Simulation summary

crystal & case & theory & result \\
\hline
aqueous [Co(C2H3O3)(H2O)4]⁺ & octahedral, quartet, ligand bound by 1 alcohol OH and 1 carboxyl O, protonated at coordinated alcohol O; ligand, in any protonation state: glycolate & ωB97M-V/SMD//B3LYP-D4 with no outer waters & partial charge on Co from IAO population analysis 1.43 e; intrinsic atomic orbital charge on the glycolate ligand -0.78 e; mean IAO charge of the aqua ligands 0.09 e; max q_IAO(H) 0.435 e; electron spin population at the cobalt centre 2.79 \\
aqueous [Co(NH3)2(H2O)4]³⁺ & octahedral, singlet & ωB97M-V/SMD//B3LYP-D4 with no outer waters & partial charge on Co from IAO population analysis 1.44 e; avg. IAO charge per bound NH3 0.36 e; mean IAO charge of the aqua ligands 0.21 e; max q_IAO(H) 0.457 e \\